DFT results

1. cubic Al2CoFe in Fm-3m, (110) facet, 8.0 Å thin film: r²SCAN (remark: doubtful) work function 4.7 eV
2. tetragonal ordered KMgAs0.5Sb0.5 in P4mm: HLE17 (remark: doubtful) hole mass (harmonic mean over directions) 0.720 m_e
3. tetragonal BiAgF4 in I4_1md: PBEsol (remark: without LO-TO splitting) highest zone-center phonon frequency 458 cm⁻¹
4. tetragonal Al4Ni2PtIr in I4mm, (100) facet, 6.1 Å thin film: HSE06 calculated band gap 0.0 eV
5. NaP2SbS6 in P21: r²SCAN+D3(BJ)-ATM calculated widest gap near the Fermi level 2.529 eV, calculated gap between filled and empty levels 2.529 eV
6. Fe2Ge in I4/mmm, (101) surface, 11.3 Å film: r²SCAN+rVV10 net magnetic moment 1.8 μB per atom
7. ZrNi2Sn in P63/mmc, (10-10) surface, 7.3 Å film: r²SCAN density of states within about 0.2 eV of the Fermi level 0.847 states/eV per atom
8. K2CoSnO4 in I-4, neutral K vacancy (site 2 of 2), 32-atom cell, from the pure elements: PBEsol formation energy 2.0 eV
9. rhombohedral Si2S3 in R-3: QSGW calculated band gap 1.5 eV
10. rhombohedral Ag6Pt7 in R-3m, (10-11) facet, 13.5 Å thin film: mBEEF density of states within about 0.2 eV of the Fermi level 0.541 states/eV per atom
11. In3Al4P6As in Cm, B substituting for Al (site 3 of 4), 1 in 12: LDA (remark: doubtful: it includes the strain energy of another functional's geometry) substitution energy 1.9 eV
12. monoclinic GaCdCuS3 in Cm, (010) facet, 5.7 Å thin film: HSE12s ionization potential 6.1 eV